Computed values

Calculations on δ′-dititanium nitride (110) (5.9 Å thin film) with vdW-DF-cx (remark: doubtful: it includes the strain energy of another functional's geometry) yield a surface energy per unit area of 3.08 J/m^2.
With DFT (PBE), we obtain for RuCoNiGe6 (11-20) (space group P3m1) (8.1 Å thin film) a surface energy per unit area of 0.93 J/m^2.
Calculations on In3PAs2 (11-20) (space group P3m1) (4.3 Å thin film) with DFT (PBE) (remark: doubtful: it includes the strain energy of another functional's geometry) yield a surface energy per unit area of 0.38 J/m^2.
With DFT (LDA), we obtain for the (11-20) surface of In3P2As (space group P3m1) (8.5 Å film) (remark: doubtful: it includes the strain energy of another functional's geometry) a surface energy per unit area of 0.70 J/m^2.
With SevenNet-l3i5 (machine-learned potential), we obtain for half-Heusler NiMnSb (110) (space group F-43m) (8.2 Å thin film) a surface energy per unit area of 1.21 J/m^2.
Calculations on the (10-10) surface of wurtzite CdTe (space group P63mc) (11.8 Å film) with DFT (LDA) yield a surface energy per unit area of 0.31 J/m^2.
With DFT (PBE), we obtain for zinc-blende gallium monoarsenide (110) (space group F-43m) (14.2 Å thin film) a surface energy per unit area of 0.57 J/m^2. Experiment gives it a surface energy of 0.73 J/m² (single crystal, (110) face, indentation bend fracture).
With MACE-MPA-0 (machine-learned potential), we obtain for orthorhombic lithium magnesium nitride (001) (7.5 Å thin film) a surface energy per unit area of 1.67 J/m^2.
Calculations on IrPtGeSi (010) (space group Pmc21) (12.2 Å thin film) with DFT (LDA) (remark: doubtful: it includes the strain energy of another functional's geometry) yield a surface energy per unit area of 2.41 J/m^2.
Calculations on the (110) surface of fluorite CdF2 (space group Fm-3m) (3.8 Å film) with DFT (PBEsol) yield a surface energy per unit area of 0.48 J/m^2.
Calculations on the (11-20) surface of TaNbN2 (space group P-6m2) (7.4 Å film) with DFT (PBEsol) yield a surface energy per unit area of 2.92 J/m^2.
With DFT (LDA), we obtain for the (001) surface of Sc2AlAs3 (space group Immm) (11.5 Å film) (remark: doubtful: it includes the strain energy of another functional's geometry) a surface energy per unit area of 1.36 J/m^2.
Calculations on LaIn3 (111) (space group Pm-3m) (5.4 Å thin film) with PBEsol+D3(BJ) (remark: doubtful: it includes the strain energy of another functional's geometry) yield a surface energy per unit area of 1.21 J/m^2.
With DFT (r2SCAN), we obtain for Sr3Fe2O5 (010) (space group Immm) (5.7 Å thin film) (remark: doubtful: it includes the strain energy of another functional's geometry) a surface energy per unit area of 0.93 J/m^2.
Calculations on PbSnSeTe (11-20) (space group R3m) (4.4 Å thin film) with DFT (LDA) (remark: doubtful: it includes the strain energy of another functional's geometry) yield a surface energy per unit area of 0.32 J/m^2.
With PET-OMat-S (machine-learned potential), we obtain for ScVB2 (010) (space group P21/m) (9.2 Å thin film) a surface energy per unit area of 2.49 J/m^2.
With DFT (PBE), we obtain for hexagonal lanthanum(III) oxide (0001) (12.1 Å thin film) (remark: doubtful: it includes the strain energy of another functional's geometry) a surface energy per unit area of 0.59 J/m^2.
With DFT (LDA), we obtain for ordered GaP0.5Sb0.5 (11-20) (space group P3m1) (6.1 Å thin film) a surface energy per unit area of 0.62 J/m^2.
With DFT (PBEsol), we obtain for MnP-type nickel monogermanide (100) (10.6 Å thin film) a surface energy per unit area of 2.04 J/m^2.
With DFT (PBEsol), we obtain for the (10-10) surface of wurtzite HgTe (space group P63mc) (8.0 Å film) a surface energy per unit area of 0.15 J/m^2.
With PBE+rVV10L, we obtain for the (010) surface of Ca2SnO4 (dicalcium stannate) (space group Pbam) (9.7 Å thin film) (remark: doubtful: it includes the strain energy of another functional's geometry) a surface energy per unit area of 1.42 J/m^2.
With DFT (PBEsol), we obtain for GaAl2AsSb2 (11-20) (space group P3m1) (4.3 Å thin film) (remark: doubtful: it includes the strain energy of another functional's geometry) a surface energy per unit area of 0.55 J/m^2.
Calculations on Ni2Cu5 (100) (space group C2/m) (11.9 Å thin film) with DFT (PBE) yield a surface energy per unit area of 1.86 J/m^2.
Calculations on the (110) surface of Au (space group Fm-3m) (13.3 Å film) with PET-OMAD-S (machine-learned potential) yield a surface energy per unit area of 1.22 J/m^2. Measurements on Au (Fm-3m) find a mean surface energy of 1.41 J/m² (at melting point, in vacuum, zero creep).
With DFT (PBE), we obtain for MgCdZn2Te4 (010) (space group Cm) (6.7 Å thin film) a surface energy per unit area of 0.26 J/m^2.
Calculations on the (11-20) surface of Na2TaNbO6 (space group R-3) (5.5 Å film) with DFT (PBE) yield a surface energy per unit area of 0.69 J/m^2.
Calculations on PtSeTe (11-20) (space group P3m1) (5.9 Å thin film) with PW91 (remark: doubtful: it includes the strain energy of another functional's geometry) yield a surface energy per unit area of 0.73 J/m^2.
With PET-OMat-S (machine-learned potential), we obtain for the (0001) surface of rhombohedral Bi (space group R-3m) (11.6 Å film) a surface energy per unit area of 0.23 J/m^2. As measured, Bi (phase not stated) has a mean surface energy of 0.5 J/m² (513 K).
Calculations on Ge3SSeTe (010) (space group Cm) (7.9 Å thin film) with DFT (LDA) (remark: doubtful: it includes the strain energy of another functional's geometry) yield a surface energy per unit area of 0.42 J/m^2.
With DFT (r2SCAN), we obtain for In3Ga2As4Sb (100) (space group Imm2) (8.5 Å thin film) (remark: doubtful: it includes the strain energy of another functional's geometry) a surface energy per unit area of 0.53 J/m^2.
With BLYP, we obtain for RuNi2Si6 (10-10) (space group P-3m1) (13.3 Å thin film) (remark: doubtful: it includes the strain energy of another functional's geometry) a surface energy per unit area of 0.74 J/m^2.
Calculations on scheelite lanthanum orthoniobate (001) (8.6 Å thin film) with vdW-DF2 yield a surface energy per unit area of 0.88 J/m^2.